We ran r2SCAN meta-GGA on the (001) facet of PrPdHg$_5$ in #123 and found that its r2SCAN E$_{ads}$(H$_2$S, molecular) is -0.36 eV.
We ran r2SCAN meta-GGA on the (110) facet of Fe$_4$Ni$_5$Zn in #47 and found that its r2SCAN E$_{ads}$(H$_2$S, molecular) is -0.72 eV.
We ran r2SCAN meta-GGA on the (112) surface of DyPdIn5 in P4/mmm and found that its r2SCAN E$_{ads}$(H$_2$S, molecular) is -0.67 eV.
When the (100) facet of BiRhSe in #198 is calculated with r2SCAN meta-GGA, the r2SCAN E$_{ads}$(H$_2$S, molecular) is -0.88 eV.
We ran r2SCAN meta-GGA on the (110) facet of Ho$_3$Ni$_6$Ga$_2$ in #229 and found that its r2SCAN E$_{ads}$(H$_2$S, molecular) is -0.73 eV.
We ran r2SCAN meta-GGA on the (012) facet of Co$_3$Ni$_5$ in #10 and found that its r2SCAN E$_{ads}$(H$_2$S, molecular) is -0.62 eV.
When the (111) facet of CeNiB$_4$ in #139 is calculated with r2SCAN meta-GGA, the r2SCAN E$_{ads}$(H$_2$S, molecular) is -0.65 eV.
We ran r2SCAN meta-GGA on the (10-10) facet of NiAs-type PtSb in #194 and found that its r2SCAN E$_{ads}$(H$_2$S, molecular) is -0.15 eV.
We ran r2SCAN meta-GGA on the (110) facet of Pd$_4$Au$_3$Zn in #123 and found that its r2SCAN E$_{ads}$(H$_2$S, molecular) is -0.83 eV.
When the (001) facet of Sc$_2$PtSi in #38 is calculated with r2SCAN meta-GGA, the r2SCAN E$_{ads}$(H$_2$S, molecular) is -0.62 eV.
When the (211) facet of ScNiB$_4$ in #55 is calculated with r2SCAN meta-GGA, the r2SCAN E$_{ads}$(H$_2$S, molecular) is -0.72 eV.
We ran r2SCAN meta-GGA on the (101) surface of β1-NiZn in P4/mmm and found that its r2SCAN E$_{ads}$(H$_2$S, molecular) is -0.39 eV.